Computed values

| Compound | Symmetry | Theory | Remark | Result | observed |
|---|---|---|---|---|---|
| CuZnSeBr | #59 | r²SCAN+D4 | or more | mh* along the heaviest direction 50 m_0 | - |
| RbCd₃V₃O₁₁ | #14 | r2SCAN | - | mh* along the heaviest direction 44.01 m_0; energy separation to the next band at the valence band maximum 0.12 eV; smallest vertical gap to the next band up among states near the conduction band edge 0.00 eV; smallest separation ΔE_min to the next band for near-edge hole states 0.00 eV; splitting between the spin-up and spin-down conduction band minima 0.00 eV; depth of the highest opposite-spin valence state below the valence band maximum 0.00 eV | - |
| vacancy-ordered double perovskite Tl₂ZrCl₆ | - | r2SCAN | - | mh* along the heaviest direction 1.90 m_0; energy separation to the next band at the valence band maximum 0.09 eV; average effective mass of the heavier carrier 2.32 m_0; ⟨m*⟩(heavier carrier)/⟨m*⟩(lighter carrier) 1.22 | - |
| ordered Ga₂Ge₀.₅Si₀.₅S₂ | #160 | r²SCAN+rVV10 | or more | mh* along the heaviest direction 50 m_0 | - |
| SnS | #40 | r2SCAN | - | mh* along the heaviest direction 0.73 m_0; energy separation to the next band at the valence band maximum 1.55 eV; smallest vertical gap to the next band up among states near the conduction band edge 2.57 eV; smallest separation ΔE_min to the next band for near-edge hole states 1.14 eV; average in-plane electron effective mass (r2SCAN) 0.79 m_0 | SnS (orthorhombic, Pnma): hole mass 0.95 m_e (density-of-states) |
| CaGeN2 | Pna21 | PBEsol | - | mh* along the heaviest direction 7.95 m_0; hole DOS mass 7.44 m_0; energy separation to the next band at the valence band maximum 0.02 eV; smallest separation ΔE_min to the next band for near-edge hole states 0.00 eV | - |
| ThTe₃ | #11 | r²SCAN+rVV10 | - | mh* along the heaviest direction 1.83 m_0; energy separation to the next band at the valence band maximum 0.11 eV; smallest vertical gap to the next band up among states near the conduction band edge 0.19 eV; smallest separation ΔE_min to the next band for near-edge hole states 0.00 eV; average effective mass of the heavier carrier 1.18 m_0 | - |
| chalcopyrite ZnSiAs2 | I-42d | r²SCAN+rVV10 | - | mh* along the heaviest direction 0.39 m_0; energy separation to the next band at the valence band maximum 0.13 eV; smallest vertical gap to the next band up among states near the conduction band edge 0.16 eV; smallest separation ΔE_min to the next band for near-edge hole states 0.06 eV; average effective mass of the heavier carrier 0.35 m_0; contrast in directionality between electrons and holes 2.6 | - |
| orthorhombic PbZrO₃ | - | r2SCAN | - | mh* along the heaviest direction 1.21 m_0; energy separation to the next band at the valence band maximum 0.39 eV; smallest vertical gap to the next band up among states near the conduction band edge 0.47 eV; smallest separation ΔE_min to the next band for near-edge hole states 0.00 eV; splitting between the spin-up and spin-down conduction band minima 0.00 eV; depth of the highest opposite-spin valence state below the valence band maximum 0.00 eV | - |
| Zn2SeCl2 | I-4m2 | r²SCAN+D4 | or more | mh* along the heaviest direction 50 m_0 | - |
| zincblende ZnTe | - | r2SCAN | - | mh* along the heaviest direction 0.503 m_0; energy separation to the next band at the valence band maximum 0.00 eV | hole mass 0.6 m_e (zincblende) |
| Mg₄O₃(CN₂) | #166 | r2SCAN | or more | mh* along the heaviest direction 50 m_0 | - |
| MgSbS₂Br | #12 | r2SCAN | - | mh* along the heaviest direction 3.48 m_0; energy separation to the next band at the valence band maximum 0.17 eV; smallest vertical gap to the next band up among states near the conduction band edge 0.46 eV; smallest separation ΔE_min to the next band for near-edge hole states 0.05 eV; highest conduction- or valence-band effective mass m* in any direction with the r2SCAN functional 5.36 m_0 | - |
| InSb2S4I | C2/m | r²SCAN+rVV10 | - | mh* along the heaviest direction 3.16 m_0; energy separation to the next band at the valence band maximum 0.07 eV; smallest vertical gap to the next band up among states near the conduction band edge 0.27 eV; smallest separation ΔE_min to the next band for near-edge hole states 0.00 eV; mean valence-band hole mass parallel to the layers 1.41 m_0 | - |
| rocksalt CaSe | #225 | r2SCAN | - | mh* along the heaviest direction 0.773 m_0; energy separation to the next band at the valence band maximum 0.00 eV | - |
| Sr₂CaH₆ | #164 | r²SCAN+rVV10 | - | mh* along the heaviest direction 0.37 m_0; energy separation to the next band at the valence band maximum 1.80 eV; smallest vertical gap to the next band up among states near the conduction band edge 1.39 eV; smallest separation ΔE_min to the next band for near-edge hole states 1.60 eV | - |
| In₃I₂Cl | #12 | r²SCAN+rVV10 | - | mh* along the heaviest direction 0.81 m_0; energy separation to the next band at the valence band maximum 0.45 eV; smallest vertical gap to the next band up among states near the conduction band edge 0.32 eV; smallest separation ΔE_min to the next band for near-edge hole states 0.41 eV; average effective mass of the heavier carrier 0.32 m_0 | - |
| Ba₃PbS₄ | #221 | r²SCAN+rVV10 | - | mh* along the heaviest direction 0.31 m_0; energy separation to the next band at the valence band maximum 0.83 eV; smallest vertical gap to the next band up among states near the conduction band edge 0.00 eV; smallest separation ΔE_min to the next band for near-edge hole states 0.71 eV; splitting between the spin-up and spin-down conduction band minima 0.00 eV; depth of the highest opposite-spin valence state below the valence band maximum 0.00 eV | - |
| La2O2Te | I4/mmm | r2SCAN | - | mh* along the heaviest direction 2.42 m_0; hole DOS mass 3.34 m_0; energy separation to the next band at the valence band maximum 1.12 eV; smallest separation ΔE_min to the next band for near-edge hole states 0.00 eV | - |
| CaSiN2 | I-42d | r2SCAN | - | mh* along the heaviest direction 5.92 m_0; energy separation to the next band at the valence band maximum 0.00 eV; smallest vertical gap to the next band up among states near the conduction band edge 0.51 eV; smallest separation ΔE_min to the next band for near-edge hole states 0.00 eV | - |
| BaMn₂Bi₂ | #164 | r2SCAN | - | mh* along the heaviest direction 1.35 m_0; energy separation to the next band at the valence band maximum 0.00 eV; smallest vertical gap to the next band up among states near the conduction band edge 0.77 eV; smallest separation ΔE_min to the next band for near-edge hole states 0.00 eV | - |
| LiNbS₂ | #160 | r²SCAN+rVV10 | - | mh* along the heaviest direction 0.69 m_0; energy separation to the next band at the valence band maximum 2.76 eV; smallest vertical gap to the next band up among states near the conduction band edge 0.72 eV; minimum direct VB1–VB2 splitting near the VBM 2.67 eV | - |
| GaGeS | #166 | r²SCAN+D4 | or more | mh* along the heaviest direction 50 m_0 | - |
| AgP6I | P-1 | r2SCAN | - | mh* along the heaviest direction 8.94 m_0; energy separation to the next band at the valence band maximum 0.38 eV; smallest vertical gap to the next band up among states near the conduction band edge 0.22 eV; smallest separation ΔE_min to the next band for near-edge hole states 0.06 eV; splitting between the spin-up and spin-down conduction band minima 0.00 eV; depth of the highest opposite-spin valence state below the valence band maximum 0.00 eV | - |
| NaZnP | P63/mmc | r2SCAN | - | mh* along the heaviest direction 5.12 m_0; energy separation to the next band at the valence band maximum 0.00 eV; smallest vertical gap to the next band up among states near the conduction band edge 0.54 eV; smallest separation ΔE_min to the next band for near-edge hole states 0.00 eV; splitting between the spin-up and spin-down conduction band minima 0.00 eV; depth of the highest opposite-spin valence state below the valence band maximum 0.00 eV | - |
| Y-CsSnI₃ | - | r²SCAN+rVV10 | - | mh* along the heaviest direction 1.21 m_0; energy separation to the next band at the valence band maximum 0.23 eV; smallest vertical gap to the next band up among states near the conduction band edge 0.00 eV; smallest separation ΔE_min to the next band for near-edge hole states 0.00 eV; splitting between the spin-up and spin-down conduction band minima 0.00 eV; depth of the highest opposite-spin valence state below the valence band maximum 0.00 eV | - |
| Pb₄AlSb₃O₁₃ | #160 | r2SCAN | - | mh* along the heaviest direction 15.47 m_0; energy separation to the next band at the valence band maximum 0.27 eV; smallest vertical gap to the next band up among states near the conduction band edge 1.35 eV; smallest separation ΔE_min to the next band for near-edge hole states 0.07 eV; splitting between the spin-up and spin-down conduction band minima 0.00 eV; depth of the highest opposite-spin valence state below the valence band maximum 0.00 eV | - |
| NaMnBi | #129 | r2SCAN | - | mh* along the heaviest direction 3.59 m_0; hole DOS mass 2.23 m_0; energy separation to the next band at the valence band maximum 0.00 eV; smallest separation ΔE_min to the next band for near-edge hole states 0.00 eV | - |
| SrCd₂P₂ | #164 | r2SCAN | - | mh* along the heaviest direction 0.71 m_0; energy separation to the next band at the valence band maximum 0.00 eV; smallest vertical gap to the next band up among states near the conduction band edge 0.07 eV; smallest separation ΔE_min to the next band for near-edge hole states 0.00 eV; splitting between the spin-up and spin-down conduction band minima 0.00 eV; depth of the highest opposite-spin valence state below the valence band maximum 0.00 eV | - |
| LiBiO2 | P2/c | r2SCAN | - | mh* along the heaviest direction 4.01 m_0; energy separation to the next band at the valence band maximum 0.13 eV; smallest vertical gap to the next band up among states near the conduction band edge 0.01 eV; smallest separation ΔE_min to the next band for near-edge hole states 0.00 eV; splitting between the spin-up and spin-down conduction band minima 0.00 eV; depth of the highest opposite-spin valence state below the valence band maximum 0.00 eV | - |
| SrCaSn | #62 | r²SCAN+rVV10 | - | mh* along the heaviest direction 2.07 m_0; energy separation to the next band at the valence band maximum 0.39 eV; smallest vertical gap to the next band up among states near the conduction band edge 0.66 eV; smallest separation ΔE_min to the next band for near-edge hole states 0.16 eV; average effective mass of the heavier carrier 0.55 m_0; contrast in directionality between electrons and holes 50.7 | - |
| TlSbS₂ | #11 | PBE | - | mh* along the heaviest direction 0.87 m_0; hole DOS mass 1.37 m_0; energy separation to the next band at the valence band maximum 0.45 eV; smallest separation ΔE_min to the next band for near-edge hole states 0.18 eV; heaviest directional mass among electrons and holes 0.87 m_0 | - |